First-principles data

Compound, Space group, Case, Theory, "Mean width of the phonons, as a share of their frequency, in r2SCAN+U at 300 K [%]", Share of the lattice thermal conductivity that is tunnelling between modes in r2SCAN+U at 300 K [%]
Mg₄VO₅, C2/m, temperature: 300, Boltzmann equation in r²SCAN+U, 0.7, 1.82